Simulation summary

Compound; Symmetry; experiment; Method; Remark; Heat of formation [eV/atom]
ordered HgS₀.₅Se₀.₅; P-4m2, No. 115; -; PET-OMAD-S+D3(BJ) (machine-learned potential); -; -0.18
Na₃Co₃MnO₈; R-3m, No. 166; -; PBE+U; -; -1.68
Pd5CoGe3; Amm2; -; BLYP; doubtful: it includes the strain energy of another functional's geometry; -0.24
high-pressure hexagonal dilithium carbonate; -; Li2CO3 (C2/c): formation enthalpy = -1215.9 kJ/mol (298 K); MACE-MPA-0 (machine-learned potential); -; -1.99
Sn₂CGe; Pmm2, No. 25; -; DFT (PBE); -; 0.61
Hf2Zr2C3N; R3m; -; DFT (PBE); -; -1.21
C15 TaV2; Fd-3m; -; DFT (PBE); -; -0.11
TiMoN2; P-3m1; -; RPBE; -; -1.03
BiI; F-43m; BiI (C2/m): formation enthalpy = -13.33 kcal/mol (298 K); PBE+D3(BJ); -; 0.43
ordered PtS₀.₅Se₁.₅; P-1, No. 2; -; r2SCAN+rVV10; doubtful: it includes the strain energy of another functional's geometry; -0.45
rutile niobium(IV) oxide; -; formation enthalpy = -797 kJ/mol (rutile type); vdW-DF-cx; -; -2.73
InGa₂B₂P₅; I-4m2, No. 119; -; PBE+D3(BJ); -; -0.14